Computed values

Crystal & Space group & System & Method & Average DOS within approximately ±0.4 eV of the Fermi level [states/eV per atom] \\
\hline
tetragonal YCu₂Ni₂In & No. 115 & superlattice period 2 + 2 & r2SCAN meta-GGA & 0.632 \\